DFT results

Formula & Symmetry & System & Theory & Result \\
\hline
VCr$_{3}$B$_{3}$C & Amm2, #38 & - & DFT-PBEsol & density of states within about 0.2 eV of the Fermi level 0.656 states/eV per atom \\
PtPdGeSi & Pm, #6 & - & r2SCAN+rVV10 & density of states within about 0.2 eV of the Fermi level 0.262 states/eV per atom \\
TaVMo2Se8 & - & sheet & DFT-r2SCAN & density of states within about 0.2 eV of the Fermi level 0.265 states/eV per atom; spin polarisation near the Fermi level -33.51 %; largest spin moment on one atom 1.036 μB \\
Bi2TiAlO6 & Amm2 & -2% uniaxial strain along [010] & DFT-PBEsol & density of states within about 0.2 eV of the Fermi level 0.361 states/eV per atom; spin polarisation near the Fermi level 38.63 %; largest spin moment on one atom 0.369 μB; energy relative to the unstrained cell 3.177 meV/atom; uniaxial stress, positive in tension -4.159 GPa \\